Simulation summary

Task: estimate the RPBE + Boltzmann transport result for Nb$_{5}$B$_{6}$ (No. 65) (a < b setting) (remark: the same calculation in r2SCAN missed its lab check).
Answer: a-axis phonon-limited resistivity at 373 K 15.7 μΩ cm, phonon-limited electrical resistivity along b at 373 K 17.5 μΩ cm, phonon-limited electrical resistivity along c at 373 K 19.9 μΩ cm and direction-averaged phonon-limited resistivity at 373 K 17.5 μΩ cm

Task: estimate the PBEsol + Boltzmann transport result for C14 YOs2 (P63/mmc) (remark: the same calculation in r2SCAN missed its lab check; the phonons aren't converged; the lattice has imaginary phonons at 295 K in one or more functionals; the mean free path is too short for Boltzmann transport to be reliable).
Answer: a-axis phonon-limited resistivity at 373 K 107 μΩ cm, phonon-limited electrical resistivity along c at 373 K 59.5 μΩ cm and direction-averaged phonon-limited resistivity at 373 K 84.5 μΩ cm